Relaxed structures from a DFT study of As on O's site in Zn2SnO4 (P4122)

They can include metastable forms and reference structures, such as a clean host or a free molecule. Learned potentials proposed many of the starting structures, and made any amorphous part.

A periodic cell (AsO159Sn40Zn80, charge +7), relaxed in r2SCAN:
280
Lattice="6.133 12.266 -8.6148 6.133 12.266 8.6148 12.266 -6.133 -8.6148" pbc="T T T"
Zn 16.951 5.994 -15.346
O 18.357 7.641 -14.939
As 18.378 7.573 -13.212
O 17.085 8.901 -13.055
O 16.836 3.226 -13.004
Sn 15.274 4.551 -12.937
O 14.128 6.21 -12.885
Zn 18.384 10.926 -12.916
O 17.137 6.369 -12.804
O 14.15 9.145 -12.795
O 19.593 8.82 -12.665
Zn 15.622 7.633 -12.371
O 15.227 4.562 -10.889
O 18.454 10.607 -10.86
O 12.33 10.719 -10.865
O 15.206 10.673 -10.86
Zn 13.655 0.02 -10.76
O 12.358 4.59 -10.833
Zn 19.754 12.326 -10.79
O 12.32 1.572 -10.683
O 15.195 1.594 -10.669
Sn 13.691 3.054 -10.722
Zn 13.622 6.119 -10.653
O 12.326 7.707 -10.703
Sn 13.66 9.227 -10.679
O 18.448 13.822 -10.738
O 21.322 13.828 -10.71
O 15.095 7.707 -10.565
Sn 19.966 9.344 -10.621
Zn 10.728 4.577 -9.657
Zn 16.844 4.583 -9.658
Zn 10.69 10.719 -9.71
Zn 16.814 10.705 -9.642
Zn 12.263 -4.764 -8.821
O 13.855 2.934 -8.67
O 7.728 9.076 -8.685
O 7.67 12.347 -8.661
O 13.82 12.343 -8.662
O 19.974 12.29 -8.727
O 19.974 15.179 -8.707
O 13.835 0.059 -8.64
Zn 12.269 1.365 -8.592
Sn 15.337 1.435 -8.593
O 13.859 6.186 -8.61
O 16.894 6.237 -8.592
Zn 12.283 7.494 -8.581
Sn 9.221 7.576 -8.615
O 13.857 9.091 -8.635
O 10.701 12.34 -8.602
O 16.83 12.332 -8.577
Zn 18.391 13.648 -8.619
Zn 12.266 13.683 -8.622
Sn 15.329 13.718 -8.613
Sn 21.464 13.696 -8.637
O 10.699 0.024 -8.506
O 10.711 2.914 -8.514
O 10.72 6.2 -8.545
Sn 15.344 7.572 -8.547
O 16.888 9.031 -8.527
O 10.71 9.086 -8.537
O 16.83 15.202 -8.536
Zn 18.427 7.493 -8.354
Zn 13.827 -1.569 -7.556
Zn 7.695 10.718 -7.555
Zn 19.918 16.827 -7.579
Zn 7.714 4.593 -7.526
Zn 13.821 4.565 -7.488
Zn 13.833 10.749 -7.512
Zn 19.945 10.788 -7.457
O 9.416 -4.596 -6.596
Sn 10.788 -3.015 -6.594
Zn 10.924 12.265 -6.56
O 9.434 13.838 -6.621
O 21.599 13.867 -6.559
O 12.206 1.546 -6.48
O 9.348 1.552 -6.519
O 15.502 1.562 -6.52
Zn 10.898 6.129 -6.45
O 6.096 7.704 -6.521
O 9.357 7.736 -6.542
O 12.229 7.701 -6.506
O 15.498 7.725 -6.504
Sn 4.719 9.165 -6.496
Sn 10.868 9.188 -6.489
Zn 16.997 12.296 -6.458
O 18.348 13.837 -6.542
O 12.217 13.852 -6.483
O 15.484 13.862 -6.546
Sn 16.986 15.344 -6.467
Sn 10.872 15.362 -6.517
Zn 17.004 18.391 -6.476
Zn 10.897 0.025 -6.439
Sn 10.834 3.067 -6.445
O 9.345 4.554 -6.37
O 12.206 4.558 -6.386
O 15.483 4.565 -6.372
Zn 16.991 6.143 -6.39
O 18.328 7.723 -6.396
Sn 16.963 9.237 -6.424
O 6.057 10.726 -6.361
O 12.186 10.739 -6.37
O 15.47 10.715 -6.374
O 18.326 10.737 -6.399
O 15.5 16.84 -6.37
O 18.382 16.849 -6.363
O 21.64 16.849 -6.358
O 9.328 -1.625 -6.3
O 12.212 -1.625 -6.336
O 9.33 10.703 -6.333
O 12.228 16.843 -6.347
Zn 19.897 19.953 -5.601
Zn 7.675 1.624 -5.404
Zn 13.838 1.598 -5.408
Zn 7.717 7.626 -5.423
Zn 13.83 7.689 -5.355
Zn 19.938 13.794 -5.41
Zn 13.859 13.858 -5.376
Zn 8.901 13.738 -4.81
O 4.555 3.238 -4.397
O 10.678 3.193 -4.38
O 16.83 3.221 -4.385
O 4.571 6.1 -4.383
O 10.697 6.069 -4.363
O 10.77 9.314 -4.388
O 16.818 9.387 -4.372
O 16.825 12.242 -4.361
O 10.326 15.276 -4.403
O 16.847 15.48 -4.391
O 10.837 18.398 -4.361
O 16.912 18.357 -4.363
Zn 6.033 -1.296 -4.278
Sn 9.088 -1.329 -4.28
O 10.687 -0.125 -4.323
O 13.839 -0.131 -4.258
O 7.611 -0.022 -4.254
Sn 9.196 4.698 -4.303
Sn 15.324 4.697 -4.303
Zn 6.133 4.765 -4.31
Zn 12.26 4.752 -4.306
O 13.824 6.068 -4.251
O 16.819 6.069 -4.335
Zn 6.136 10.69 -4.292
Sn 9.281 10.664 -4.296
Zn 12.326 10.866 -4.335
Sn 15.336 10.87 -4.303
Zn 18.396 10.937 -4.3
O 10.398 12.351 -4.317
Sn 15.394 16.986 -4.296
Zn 18.392 17.006 -4.282
Sn 9.345 17.127 -4.336
Zn 12.419 17.125 -4.325
O 7.698 3.219 -4.225
O 13.847 3.19 -4.225
O 7.702 6.084 -4.243
O 7.707 9.356 -4.221
O 13.853 9.363 -4.232
O 19.982 9.389 -4.231
O 13.808 12.234 -4.248
O 19.972 12.234 -4.248
O 7.401 12.482 -4.221
O 13.857 15.509 -4.214
O 19.921 15.455 -4.212
O 13.934 18.397 -4.237
Zn 16.829 7.716 -3.281
Zn 4.565 1.607 -3.23
Zn 10.674 1.597 -3.207
Zn 4.558 7.639 -3.197
Zn 10.729 7.631 -3.207
Zn 16.856 13.841 -3.228
Zn 10.752 20.036 -3.199
Zn 16.848 19.978 -3.235
Zn 10.826 13.825 -3.04
O 9.06 10.698 -2.263
O 12.31 10.734 -2.256
O 9.134 16.824 -2.31
O 12.346 16.827 -2.261
Sn 7.554 3.086 -2.154
Sn 13.688 3.074 -2.161
O 15.181 4.55 -2.236
O 2.926 4.59 -2.234
O 6.186 4.588 -2.216
O 9.052 4.562 -2.235
O 12.319 4.568 -2.21
Zn 13.628 6.131 -2.18
O 18.474 7.727 -2.195
Sn 13.693 9.222 -2.17
Sn 19.838 9.239 -2.172
O 6.234 10.744 -2.222
O 15.185 10.714 -2.232
O 18.467 10.734 -2.209
O 15.24 16.843 -2.227
Zn 7.47 0.048 -2.112
O 2.911 1.605 -2.087
O 6.172 1.595 -2.096
O 9.034 1.569 -2.073
Zn 7.511 6.121 -2.145
O 6.178 7.706 -2.099
O 9.069 7.733 -2.072
O 12.335 7.715 -2.09
O 15.182 7.732 -2.116
Sn 7.558 9.159 -2.124
Zn 13.7 12.272 -2.137
O 15.215 13.845 -2.053
Sn 13.765 15.361 -2.138
Zn 13.704 18.421 -2.144
O 12.357 19.971 -2.088
O 15.221 20.001 -2.063
Sn 13.725 21.481 -2.147
Zn 7.655 12.113 -1.982
O 8.913 13.808 -2.04
O 12.386 13.85 -2.033
Zn 16.848 4.527 -1.162
Zn 4.574 4.598 -1.099
Zn 10.696 4.578 -1.09
Zn 10.762 10.697 -1.055
Zn 16.85 10.765 -1.132
Zn 10.834 16.875 -1.038
O 1.529 2.91 -0.079
O 7.702 2.943 -0.078
O 13.842 6.194 -0.052
O 16.855 6.211 -0.058
Sn 15.323 7.565 -0.087
O 7.725 9.087 -0.081
O 13.878 9.081 -0.087
O 13.864 15.203 -0.071
O 13.854 18.464 -0.058
Sn 3.057 1.442 -0.04
O 7.697 6.208 -0.049
O 10.697 6.191 0.047
Zn 6.136 7.519 0.006
Zn 12.247 7.501 -0.039
Sn 9.206 7.568 0.006
O 16.881 9.026 0.025
O 7.673 12.346 -0.019
O 10.702 12.336 0.033
O 13.846 12.325 -0.038
Zn 12.306 13.663 0.04
Sn 15.352 13.699 0.018
O 7.631 15.15 -0.036
Zn 12.294 19.774 -0.017
O 4.545 2.956 0.058
O 4.576 6.197 0.064
O 4.562 9.07 0.088
O 10.693 9.078 0.077
Sn 9.211 13.687 0.081
O 10.633 15.212 0.061
O 10.712 18.476 0.051
O 10.685 21.34 0.07
Zn 7.737 4.586 1.068
Zn 7.682 10.67 1.139
Zn 13.787 10.721 1.061
O 12.174 7.705 2.036
Zn 4.839 6.177 2.108
O 6.112 7.738 2.095
O 9.354 7.73 2.068
Sn 10.82 9.223 2.147
O 12.19 13.85 2.085
O 9.332 13.869 2.1
Zn 10.9 18.403 2.147
Sn 4.711 9.216 2.162
O 6.064 10.732 2.211
O 9.352 10.723 2.225
Zn 10.901 12.282 2.175
Sn 10.83 15.363 2.158
O 9.339 16.849 2.227
O 12.209 16.845 2.188
O 3.205 4.554 2.26
O 12.232 10.694 2.256
Zn 7.723 7.733 3.236
Zn 7.71 13.855 3.311
O 10.718 9.371 4.221
O 10.653 12.259 4.247
Sn 9.186 10.848 4.301
Zn 6.126 10.897 4.318
Sn 9.204 16.996 4.307
O 7.723 9.356 4.393
O 7.689 12.209 4.354
O 6.217 10.708 6.404
O 9.069 10.712 6.371
Zn 7.526 12.282 6.418

A periodic cell (AsO159Sn40Zn80, charge +1), relaxed in r2SCAN:
280
Lattice="6.133 12.266 -8.6148 6.133 12.266 8.6148 12.266 -6.133 -8.6148" pbc="T T T"
O 18.296 7.721 -15.171
Zn 17.008 6.104 -15.134
O 16.716 5.957 -13.131
O 16.764 9.352 -13.075
O 16.768 3.145 -13.03
Sn 15.237 4.614 -12.995
O 13.802 6.06 -12.883
Zn 18.424 10.877 -12.935
O 13.844 9.324 -12.838
Zn 16.487 7.646 -12.144
As 18.692 7.162 -11.419
O 15.163 4.544 -10.895
O 15.202 10.669 -10.864
Zn 13.637 -0.005 -10.771
Sn 13.677 3.055 -10.761
O 12.311 4.561 -10.817
Zn 13.618 6.119 -10.771
Sn 13.684 9.203 -10.765
O 12.318 10.699 -10.811
O 18.509 10.659 -10.839
Zn 19.768 12.268 -10.789
O 12.316 1.555 -10.71
O 15.183 1.579 -10.682
O 12.316 7.698 -10.683
O 15.156 7.694 -10.716
O 18.454 13.827 -10.726
O 21.326 13.843 -10.701
Zn 16.755 4.537 -9.691
Zn 10.704 4.592 -9.671
Zn 10.707 10.712 -9.668
Zn 16.877 10.697 -9.735
O 13.828 0.062 -8.674
O 13.845 2.932 -8.696
O 13.872 6.196 -8.671
O 7.711 9.066 -8.684
O 13.882 9.055 -8.697
O 7.69 12.334 -8.664
O 13.826 12.312 -8.666
O 19.965 12.297 -8.686
O 19.964 15.162 -8.718
Zn 12.247 -4.752 -8.642
O 10.707 0.058 -8.56
Zn 12.265 1.376 -8.613
Sn 15.328 1.429 -8.614
O 16.93 6.217 -8.615
Zn 12.295 7.535 -8.576
Sn 9.211 7.581 -8.604
Sn 15.382 7.56 -8.647
O 16.902 9.019 -8.558
O 16.835 12.3 -8.578
Zn 12.268 13.636 -8.612
Zn 18.4 13.628 -8.629
Sn 15.337 13.677 -8.624
Sn 21.464 13.674 -8.637
O 10.697 2.938 -8.529
O 10.72 6.217 -8.544
O 10.675 9.093 -8.485
O 10.69 12.329 -8.546
O 16.817 15.179 -8.54
Zn 18.507 7.536 -8.384
Zn 19.916 16.817 -7.585
Zn 13.829 -1.549 -7.546
Zn 7.699 4.586 -7.527
Zn 13.821 4.575 -7.541
Zn 7.664 10.716 -7.538
Zn 13.786 10.705 -7.529
Zn 19.957 10.698 -7.535
O 9.313 -4.54 -6.568
O 15.481 7.698 -6.57
O 15.47 13.83 -6.554
O 21.594 13.806 -6.566
O 9.341 13.871 -6.56
Sn 10.798 -3.033 -6.52
Zn 10.901 0.016 -6.455
O 9.354 1.585 -6.54
O 12.209 1.582 -6.521
O 15.466 1.575 -6.544
Sn 10.838 3.083 -6.464
Zn 10.9 6.149 -6.453
O 6.066 7.688 -6.518
O 9.327 7.736 -6.526
O 12.186 7.743 -6.491
Sn 4.678 9.172 -6.493
Sn 16.943 9.206 -6.451
Zn 17.015 12.256 -6.473
O 12.198 13.834 -6.51
O 18.331 13.814 -6.533
Sn 16.963 15.319 -6.47
Sn 10.849 15.356 -6.481
Zn 17.017 18.379 -6.467
O 12.204 -1.564 -6.425
O 9.318 -1.542 -6.405
O 6.094 4.581 -6.379
O 9.347 4.571 -6.375
O 12.213 4.582 -6.409
O 15.475 4.569 -6.383
Zn 17.006 6.122 -6.435
O 18.321 7.701 -6.404
Sn 10.785 9.236 -6.412
O 6.055 10.673 -6.395
O 12.167 10.725 -6.382
O 15.45 10.678 -6.39
O 18.331 10.688 -6.414
Zn 10.856 12.292 -6.447
O 21.544 16.738 -6.44
O 12.234 16.841 -6.425
O 15.474 16.813 -6.385
O 18.332 16.819 -6.415
O 9.267 10.757 -6.303
Zn 7.674 14.014 -5.525
Zn 7.712 1.557 -5.389
Zn 13.816 1.582 -5.392
Zn 7.681 7.674 -5.408
Zn 13.825 7.695 -5.395
Zn 13.826 13.828 -5.393
Zn 19.947 13.788 -5.412
Zn 19.938 19.945 -5.404
O 10.715 -0.07 -4.361
O 4.56 3.207 -4.366
O 10.69 3.214 -4.394
O 16.809 3.212 -4.383
O 4.555 6.057 -4.366
O 10.7 6.084 -4.364
O 16.794 9.35 -4.388
O 16.814 12.207 -4.375
O 10.723 15.518 -4.416
O 16.819 15.467 -4.4
Sn 9.243 17.049 -4.352
O 16.826 18.341 -4.366
O 10.751 18.385 -4.387
Zn 6.139 -1.385 -4.303
Sn 9.19 -1.418 -4.326
O 13.841 -0.02 -4.263
Sn 9.199 4.706 -4.308
Sn 15.325 4.709 -4.304
Zn 6.134 4.771 -4.287
Zn 12.262 4.762 -4.308
O 13.828 6.084 -4.262
O 16.827 6.074 -4.347
O 10.616 9.4 -4.345
Zn 6.02 10.764 -4.283
Sn 15.305 10.842 -4.317
Zn 12.223 10.915 -4.288
Zn 18.383 10.892 -4.306
O 13.803 12.213 -4.259
O 19.954 12.196 -4.256
O 10.628 12.257 -4.33
O 7.794 15.587 -4.328
Zn 12.286 17.013 -4.31
Sn 15.333 16.962 -4.316
Zn 18.362 17.01 -4.3
O 7.694 -0.057 -4.249
O 7.718 3.205 -4.229
O 13.837 3.221 -4.233
O 7.707 6.089 -4.239
O 13.823 9.344 -4.235
O 19.971 9.334 -4.22
O 7.678 9.393 -4.242
Sn 9.12 10.928 -4.24
O 7.477 12.427 -4.228
O 19.912 15.422 -4.229
O 13.858 15.467 -4.221
O 13.839 18.337 -4.249
Zn 10.722 7.704 -3.251
Zn 4.578 1.554 -3.226
Zn 10.713 1.561 -3.246
Zn 4.549 7.654 -3.224
Zn 16.836 7.702 -3.236
Zn 16.846 13.825 -3.241
Zn 10.798 13.896 -3.231
Zn 16.84 19.938 -3.212
Zn 10.719 19.973 -3.223
O 9.117 16.877 -2.259
Sn 7.568 3.03 -2.166
Sn 13.693 3.062 -2.166
O 6.188 4.522 -2.206
O 9.058 4.535 -2.237
O 2.917 4.558 -2.236
O 12.319 4.563 -2.213
O 15.182 4.556 -2.238
Zn 13.632 6.131 -2.164
Sn 7.559 9.03 -2.208
Sn 13.691 9.204 -2.169
Sn 19.824 9.202 -2.153
O 6.11 10.441 -2.192
O 8.984 10.674 -2.181
O 12.311 10.708 -2.213
O 15.176 10.701 -2.246
O 18.448 10.7 -2.215
Sn 7.733 15.35 -2.193
O 12.353 16.833 -2.206
O 15.213 16.834 -2.239
Zn 13.66 18.404 -2.15
Zn 7.513 -0.014 -2.147
O 6.19 1.541 -2.097
O 2.921 1.577 -2.078
O 9.065 1.554 -2.081
Zn 7.525 6.039 -2.111
O 6.182 7.57 -2.111
O 9.087 7.667 -2.071
O 12.318 7.705 -2.111
O 15.181 7.713 -2.084
O 18.454 7.699 -2.107
Zn 13.662 12.271 -2.147
O 12.381 13.838 -2.083
O 15.22 13.849 -2.065
Sn 13.736 15.342 -2.143
O 12.333 19.962 -2.093
O 15.199 19.983 -2.055
Sn 13.697 21.466 -2.138
O 9.3 13.956 -1.985
Zn 7.45 11.76 -1.467
Zn 4.567 4.576 -1.088
Zn 10.707 4.562 -1.08
Zn 16.826 4.568 -1.088
Zn 16.828 10.724 -1.095
Zn 10.752 16.835 -1.067
Zn 10.739 10.702 -1.047
O 1.575 2.931 -0.085
O 7.717 2.908 -0.094
O 13.813 6.187 -0.072
O 7.712 9.046 -0.106
O 13.823 9.061 -0.099
O 13.846 12.33 -0.054
O 7.698 15.132 -0.075
O 13.87 15.205 -0.071
Sn 3.065 1.439 -0.015
O 4.569 6.196 0.039
O 7.707 6.186 -0.044
O 16.815 6.189 0.042
Zn 6.133 7.502 0.005
Zn 12.256 7.508 -0.015
Sn 9.207 7.557 0.017
Sn 15.309 7.561 -0.018
O 16.793 9.065 0.042
Sn 9.284 13.721 0.029
Zn 12.302 13.659 0.019
Sn 15.348 13.701 0.004
O 13.851 18.465 -0.045
Zn 12.274 19.764 0
O 4.56 2.926 0.069
O 10.699 6.183 0.05
O 4.543 9.054 0.096
O 10.68 9.059 0.094
O 10.74 12.309 0.085
O 10.743 15.224 0.133
O 10.71 18.45 0.053
O 10.685 21.308 0.06
O 7.788 12.315 0.31
Zn 7.707 4.552 1.063
Zn 13.81 10.708 1.06
Zn 7.712 10.553 1.251
Zn 4.792 6.137 2.124
O 6.088 7.719 2.092
O 9.334 7.708 2.079
O 12.201 7.677 2.086
O 12.228 13.827 2.115
O 9.38 13.859 2.102
O 3.242 4.598 2.19
Sn 4.68 9.188 2.167
Sn 10.847 9.179 2.175
O 6.048 10.687 2.237
O 12.214 10.684 2.218
Zn 10.907 12.263 2.182
Sn 10.869 15.339 2.192
O 9.338 16.805 2.24
Zn 10.875 18.385 2.15
O 9.371 10.654 2.286
Zn 7.691 7.683 3.249
Zn 7.737 13.809 3.264
O 10.709 9.32 4.249
Sn 9.219 10.814 4.346
Zn 6.128 10.89 4.331
O 10.708 12.196 4.269
Sn 9.189 16.955 4.306
O 7.716 9.332 4.406
O 7.713 12.186 4.371
O 6.19 10.699 6.416
O 9.062 10.685 6.405
Zn 7.507 12.265 6.464

A periodic cell (AsO63Sn16Zn32, charge +1), relaxed in r2SCAN with forces of up to 0.16 eV/Å left:
112
Lattice="6.133 6.133 -8.6148 6.133 -6.133 -8.6148 -6.133 6.133 -8.6148" pbc="T T T"
Zn 4.768 6.121 -23.734
O 6.099 4.573 -23.605
O 4.501 6.034 -21.709
O 4.556 3.2 -21.611
O 7.731 3.191 -21.469
Zn 6.112 4.749 -21.496
Zn 4.052 7.715 -20.82
O 2.938 4.567 -19.487
Sn 7.584 2.972 -19.413
O 6.233 4.451 -19.441
O 6.186 1.51 -19.328
O 9.077 1.529 -19.298
O 2.925 1.584 -19.3
O 2.779 7.709 -19.323
Zn 4.595 4.549 -18.344
O 7.701 0.046 -17.271
O 1.558 0.069 -17.288
O 1.579 2.942 -17.311
O 7.715 2.9 -17.331
O 1.614 6.199 -17.279
O 4.649 6.267 -17.256
Sn 3.082 7.6 -17.258
O 1.595 9.08 -17.313
O 4.55 0.056 -17.173
O 10.699 0.062 -17.171
Sn 3.058 1.44 -17.232
Zn 6.127 1.361 -17.235
Sn 9.197 1.426 -17.221
O 4.545 2.936 -17.152
Zn 0.041 7.507 -17.21
Zn 7.697 4.494 -16.119
Zn 1.562 4.584 -16.148
O 3.192 1.586 -15.162
O 9.326 1.598 -15.157
O 3.229 7.705 -15.186
Zn 4.738 0.011 -15.081
O -0.067 1.578 -15.134
O 6.053 1.572 -15.145
Sn -1.434 3.09 -15.116
Sn 4.686 3.073 -15.084
Zn -1.359 6.14 -15.055
O -0.031 7.699 -15.128
Sn -1.398 9.201 -15.054
O 3.191 -1.573 -15.006
O 6.061 -1.561 -15.025
O -0.049 4.574 -15.02
O 3.217 4.585 -15
O 6.051 4.586 -15.038
Zn 4.701 6.134 -15.025
Zn 1.546 1.566 -14.005
Zn 7.654 1.563 -14.027
Zn 1.577 7.674 -14.004
O -1.628 3.246 -13.067
O 4.544 -2.923 -13.01
Sn 9.162 -1.477 -12.955
O 4.537 -0.061 -12.982
O 4.551 3.204 -13.013
O -1.573 6.075 -12.972
O 4.548 6.066 -12.953
Sn 3.049 -1.442 -12.94
Zn 6.114 -1.372 -12.919
O 7.694 -0.055 -12.888
Sn 3.058 4.683 -12.912
Zn -0.001 4.763 -12.917
Zn 6.12 4.764 -12.932
O 1.579 6.07 -12.871
O 7.686 -2.93 -12.831
O 1.536 -0.037 -12.798
O 1.579 3.207 -12.846
O 7.698 3.205 -12.843
Zn 4.558 1.557 -11.85
Zn -1.56 7.684 -11.839
O 2.975 -1.646 -10.855
O -3.224 4.549 -10.863
Sn 7.577 -3.051 -10.759
O 6.2 -1.552 -10.829
Zn 7.473 0.017 -10.775
As -0.282 1.181 -10.779
Sn 7.498 3.101 -10.764
O 2.922 4.523 -10.833
O 0.061 4.605 -10.825
O 6.161 4.608 -10.828
Zn 1.392 6.108 -10.76
O 6.197 -4.546 -10.71
O 6.144 1.584 -10.698
Sn 1.429 3.075 -10.745
Zn 1.657 -0.192 -10.581
O 2.959 1.543 -10.638
Zn 4.615 -1.561 -9.672
Zn -1.565 4.596 -9.722
Zn 4.562 4.585 -9.68
Zn 6.133 -4.746 -8.618
Sn 3.156 1.455 -8.579
O -1.507 2.902 -8.562
O 1.598 2.889 -8.637
O 4.555 -3.211 -8.549
O 1.688 0.032 -8.534
O 4.622 0.054 -8.549
O 4.601 2.949 -8.51
Zn 0.192 1.339 -8.305
Zn -4.588 4.59 -7.549
Zn 1.559 4.574 -7.525
O 3.241 1.581 -6.512
Sn -1.448 3.084 -6.455
O 3.205 -1.56 -6.391
O -0.076 1.564 -6.398
O 3.201 4.516 -6.399
Zn 1.606 1.565 -5.343
Sn 3.044 -1.41 -4.323
O 1.547 -0.055 -4.248
Zn -1.539 1.563 -3.228
Zn 1.377 0.021 -2.152

A periodic cell (AsO63Sn16Zn32, charge +3), relaxed in r2SCAN with forces of up to 0.37 eV/Å left:
112
Lattice="6.133 6.133 -8.6148 6.133 -6.133 -8.6148 -6.133 6.133 -8.6148" pbc="T T T"
Zn 4.77 6.077 -23.707
O 6.099 4.549 -23.589
O 4.576 3.146 -21.6
O 4.527 6.014 -21.624
Zn 6.149 4.792 -21.5
O 7.723 3.229 -21.447
Zn 3.395 7.463 -21.076
O 2.924 4.537 -19.481
Sn 7.571 3.029 -19.394
O 6.244 4.593 -19.42
O 6.217 1.505 -19.338
O 2.921 1.564 -19.289
O 9.077 1.559 -19.286
O 2.739 7.626 -19.255
Zn 4.579 4.617 -18.335
O 1.586 0.058 -17.271
Zn 6.126 1.395 -17.264
O 1.549 2.942 -17.305
O 7.721 2.904 -17.313
O 4.672 6.287 -17.253
O 1.597 9.066 -17.278
O 10.698 0.039 -17.153
Sn 9.202 1.409 -17.218
Sn 3.044 1.49 -17.211
O 4.54 2.98 -17.167
O 1.601 6.184 -17.223
Zn 0.031 7.465 -17.178
Sn 3.089 7.571 -17.21
O 4.552 0.133 -17.13
Zn 7.71 4.529 -16.153
Zn 1.585 4.566 -16.143
O 3.201 1.631 -15.151
O 6.027 1.583 -15.197
Zn 4.733 0.014 -15.073
O -0.049 1.531 -15.119
O 9.356 1.571 -15.121
Sn -1.379 3.039 -15.113
Sn 4.697 3.11 -15.107
Zn -1.391 6.109 -15.065
Zn 4.774 6.153 -15.073
O -0.035 7.655 -15.096
O 3.247 7.717 -15.15
O 3.216 -1.562 -14.984
O 6.098 -1.552 -15.022
O -0.042 4.546 -14.998
O 3.251 4.63 -15.017
O 6.112 4.58 -15.009
Sn -1.386 9.167 -15.046
Zn 7.581 1.542 -14.149
Zn 1.574 1.55 -14.012
Zn 1.599 7.742 -13.994
O 4.565 -2.91 -12.992
O 4.601 -0.064 -13.005
O 4.601 3.233 -13.022
Sn 3.133 4.751 -12.951
Zn 0.118 4.917 -13.031
O -1.553 6.011 -12.959
O 4.6 6.116 -12.969
Sn 9.201 -1.555 -12.942
Sn 3.085 -1.424 -12.919
Zn 6.158 -1.372 -12.925
O 7.819 -0.005 -12.887
O -1.51 3.054 -12.903
O 1.662 3.282 -12.925
Sn -3.083 4.697 -12.892
Zn 6.125 4.793 -12.921
O 7.68 -2.947 -12.835
O 1.593 -0.011 -12.775
O 7.887 3.045 -12.795
O 1.632 6.125 -12.811
Zn 4.66 1.55 -11.919
Zn -1.563 7.652 -11.818
As -0.864 2.713 -11.136
Sn 1.696 2.931 -10.875
O -0.218 4.432 -10.889
O 2.931 4.545 -10.851
Sn 7.562 -3.077 -10.76
O 2.973 -1.634 -10.844
O 6.195 -1.57 -10.842
O -3.252 4.53 -10.835
O 6.167 4.57 -10.848
O 6.192 -4.573 -10.7
Zn 1.579 -0.143 -10.697
Zn 7.457 -0.042 -10.683
O 3.054 1.443 -10.675
O 6.14 1.551 -10.666
Sn 7.486 3.059 -10.714
Zn 1.481 6.136 -10.749
Zn 4.607 -1.591 -9.68
Zn 4.603 4.56 -9.645
Zn -1.8 4.689 -9.506
O 1.582 2.848 -8.766
O 1.6 0.051 -8.685
O 1.564 6.155 -8.694
Zn 6.135 -4.784 -8.62
Sn 3.138 1.404 -8.58
O 4.559 -3.235 -8.531
O 4.594 0.003 -8.519
O -1.54 2.949 -8.511
O 4.581 2.906 -8.507
Zn 0.119 1.372 -8.414
Zn 1.57 4.534 -7.554
Zn -4.573 4.582 -7.512
O 3.229 1.532 -6.523
O -0.036 1.578 -6.449
Sn -1.415 3.086 -6.428
O 3.21 4.476 -6.394
O 3.241 -1.661 -6.318
Zn 1.593 1.539 -5.349
O 1.566 -0.088 -4.239
Zn -1.547 1.592 -3.219
Zn 1.367 0.005 -2.127
